Simulation summary

formula; space group; system; theory; remark; surface energy per unit area [J/m2]
intermetallic V₂MoAu; P4/mmm; (110)-oriented surface, 8.8 Å thick film; r2SCAN meta-GGA; -; 2.12
zirconium germanide ZrGe; Cmcm; (010)-oriented surface, 10.1 Å thick film; PET-MAD-S 1.6 (machine-learned potential); -; 1.30
intermetallic Y₂Pd₂In; P4/mbm; (100)-oriented surface, 3.8 Å thick film; r²SCAN+SOC; -; 1.37
intermetallic Ca₂LaZn₃; P4/mmm; (110)-oriented surface, 10.2 Å thick film; r²SCAN+SOC; doubtful: it includes the strain energy of another functional's geometry; 0.74
Zr₄Sb₂AsP; P3̄m1; (112̄0)-oriented surface, 7.7 Å thick film; SOGGA; doubtful: it includes the strain energy of another functional's geometry; 1.73
cadmium zinc selenide CdZnSe₂; Pmn2₁; (100)-oriented surface, 6.2 Å thick film; GGA-PBEsol; -; 0.34
Fr2KAlCl6; Fm-3m; (110) surface, 11.2 Å film; GAM; doubtful: it includes the strain energy of another functional's geometry; 0.23
indium aluminum antimonide InAl₂Sb₃; C2; (100)-oriented surface, 13.3 Å thick film; MS-PBEl; doubtful: it includes the strain energy of another functional's geometry; 0.48
intermetallic ZrRh₂; Pnma; (100)-oriented surface, 5.5 Å thick film; r2SCAN meta-GGA; doubtful: it includes the strain energy of another functional's geometry; 2.17
Nb6C5N; P-31m; (10-10) surface, 4.6 Å film; GGA-PBEsol; -; 3.63
CdZn2SeTe2; I-4m2; (100) surface, 8.6 Å film; HSE06 hybrid DFT; -; 0.24
intermetallic YScCu; I4mm; (110)-oriented surface, 7.0 Å thick film; HSE06 hybrid DFT; doubtful: it includes the strain energy of another functional's geometry; 1.13
Cd₂Hg₂STe₃; Cm; (010)-oriented surface, 11.2 Å thick film; r²SCAN+D3(BJ); doubtful: it includes the strain energy of another functional's geometry; 0.31
VPd2; Immm; (100) surface, 4.0 Å film; SevenNet-0 (machine-learned potential); -; 1.96
gold tin phosphide AuSn₅P₄; I4/mmm; (100)-oriented surface, 7.8 Å thick film; HSE06 hybrid DFT; doubtful: it includes the strain energy of another functional's geometry; 0.45
intermetallic MnCoZn₂; I4/mmm; (100)-oriented surface, 3.6 Å thick film; DFT-LDA; doubtful: it includes the strain energy of another functional's geometry; 2.51
intermetallic TiNbPdZn; P4mm; (110)-oriented surface, 5.9 Å thick film; r2SCAN meta-GGA; -; 1.91
aluminum selenide Al₅Se₈; F4̄3m; (001)-oriented surface, 5.2 Å thick film; GGA-PBEsol; -; 0.15
niobium palladium silicide Nb₂PdSi₂; P4/mbm; (100)-oriented surface, 9.6 Å thick film; GGA-PBEsol; -; 2.61
barium copper antimonide BaCuSb; P6₃/mmc; (112̄0)-oriented surface, 6.8 Å thick film; r²SCAN+D3(BJ); -; 0.88
Ga4BAs3Sb2; R3m; (11-20) surface, 8.0 Å film; MACE-MPA-0 (machine-learned potential); -; 0.46
titanium ruthenium antimonide Ti₂Ru₃Sb₂; R3m; (112̄0)-oriented surface, 8.7 Å thick film; N12; doubtful: it includes the strain energy of another functional's geometry; 1.89
intermetallic NiCuAl; Cmcm; (010)-oriented surface, 11.7 Å thick film; SevenNet-l3i5 (machine-learned potential); -; 1.79
Ti2Ni2Sn; P42/mnm; (100) surface, 6.7 Å film; HSE06 hybrid DFT; doubtful: it includes the strain energy of another functional's geometry; 2.04
intermetallic CaPtCuGa₂; P4/nmm; (100)-oriented surface, 4.3 Å thick film; PET-OMat-S (machine-learned potential); -; 0.84
intermetallic Zr₃Co₂PdAl₃; P6̄2m; (101̄0)-oriented surface, 18.0 Å thick film; r²SCAN+rVV10; -; 2.52
intermetallic Mg₄La₂IrRh; Amm2; (010)-oriented surface, 10.4 Å thick film; r2SCAN meta-GGA; -; 0.97
potassium osmium bromide K₂OsBr₆; C2/m; (110)-oriented surface, 17.6 Å thick film; HSE06 hybrid DFT; -; 0.05
BaGaSbF; P4/nmm; (100)-oriented surface, 7.2 Å thick film; r²SCAN+D3(BJ)-ATM+SOC; -; 0.52
hafnium niobium silicide HfNb₂Si₂; P4/mbm; (100)-oriented surface, 13.6 Å thick film; r2SCAN meta-GGA; -; 2.76
scandium gallium aluminum nitride Sc₃GaAlN₅; Imm2; (010)-oriented surface, 4.4 Å thick film; r2SCAN meta-GGA; -; 1.07
intermetallic V₁₁Ru; Immm; (001)-oriented surface, 6.2 Å thick film; r2SCAN meta-GGA; -; 2.93